PBEsol predicts that Ni2Ge (nickel germanide) in P63/mmc, hexagonal (ε_biax = -1% in the (11-20) plane) (remark: without LO-TO splitting) has a top optical phonon of 303 cm⁻¹. r2SCAN predicts that Pb2BiSbSe5 in Cm, monoclinic (in the Sn2BiSbSe5 lattice) has a lowest optical phonon at the zone centre (negative if imaginary) of -66.60 cm⁻¹. r²SCAN+D3(BJ) predicts that KRbNaBiF6 in F-43m has a hole mass (harmonic mean over directions) of 5.446 m_e. MACE-MPA-0 (machine-learned potential) gives Th4Si3GeSe4 in C2/m, monoclinic a volume of 23.6 Å³ per atom.